Calculated properties

SnPb5SiC [I-4] was studied in DFT-r2SCAN (remark: doubtful: the cell and its end members may not have kept one structure), where its ΔH_mix relative to SnPb5Si2 (I-4) and SnPb5C2 (I-4) equals 9.891 meV/atom.

Within PET-OMat-S (machine-learned potential), MgZr3Pt2CuAl2 [Amm2] is found to have a bulk modulus B of 124 GPa.

1T-HfSe2 [P-3m1] (-1.6% uniaxial strain along [1-100]) was studied in rev-vdW-DF2 (remark: without LO-TO splitting), where its highest optical phonon frequency at Γ equals 227 cm-1.

C5Si3 [Pm] was studied in DFT (LDA) (remark: doubtful: it includes the strain energy of another functional's geometry), where its enthalpy of formation equals 0.1 eV atom⁻¹.